Simulation summary

a substrate-free (010) film of beta-Ga$_{2}$O$_{3}$ (C2/m) made up of 10 cationic layers (hkl for a 12.2 × 3.0 × 5.8 Å cell, surface substitution of 2 × (2 N for 3 O) per 69 Å² cell per side) was studied in r2SCAN+rVV10 (remark: not checked against measurements; it may have no barrier to the lower form; only metastable), where its interlayer spacing between cation layers 7 and 8 (numbered from the surface with the higher vacuum level) equals 1.454 angstrom, its interlayer spacing between cation layers 8 and 9 (numbered from the surface with the higher vacuum level) equals 1.614 angstrom and its interlayer spacing between cation layers 9 and 10 (numbered from the surface with the higher vacuum level) equals 1.132 angstrom.